{"formula": "SiO2 on Si(001) (model 2)", "case": "Si atom (bonded to 2 O at 1.58 to 1.59 Å, 1 H at 1.67 Å and 1 Si at 2.34 Å; bonded to the added H; 1.1 Å into the Si from the interface) at a regular Si-Si bond with added H (charge +1; 1.9 Å into the Si from the interface) in a stack", "xc": "PBEsol ΔSCF on HSE06 geometries", "remark": "atoms' shifts narrowly missed their lab check; one small model of the interface; the frozen core made Si's shifts 12% too large in test molecules", "Si 2p BE shift vs. the same atom without the defect [eV]": 0.89, "initial-state contribution to the Si 2p core-level shift relative to the same atom without the defect [eV]": 1.02, "final-state term of ΔEB(Si 2p) relative to the same atom in the defect-free model [eV]": -0.13}